Simulation summary

With B3LYP-D4/C-PCM, we obtain for the first transition state for In–As bond cleavage in InCl2(H2O)-AsH2 (InAs cluster model) by HF in water (3 further explicit waters, etchant at 1 mol/L, a path on which the metal first binds the new group; at this point: In-F forms and H transfer) an In-As bond distance (bond to the leaving group) of 2.599 Å, an imaginary-mode frequency νi (magnitude) of 69 cm⁻¹, a d(In–F) of the forming bond of 2.520 Å and a ∠(incoming group···central atom–leaving group) of 85 degrees.
With B3LYP-D4/C-PCM, we obtain for the first transition state in the aqueous cleavage of the In-As bond of InCl2(H2O)-AsH2 (a cluster model of InAs) by OH⁻ (3 further explicit waters, etchant at 1 mol/L, hydrolysis; at this point: 3 H transfers) an In-As bond distance (bond to the leaving group) of 2.619 Å and an imaginary-mode frequency νi (magnitude) of 1050 cm⁻¹.
Calculations on the third transition state in the aqueous oxidation of the In-As bond of In(OH)2(H2O)-AsH2 (a cluster model of InAs) by H2O2 with H3O⁺ (3 further explicit waters, etchant at 1 mol/L, its parts already together, multistep oxidation; at this point: In-O forms) with B3LYP-D4/C-PCM yield an In-As bond distance (bond to the leaving group) of 2.750 Å, an imaginary-mode frequency νi (magnitude) of 96 cm⁻¹, a d(In–O) of the forming bond of 3.031 Å and a ∠(incoming group···central atom–leaving group) of 85 degrees.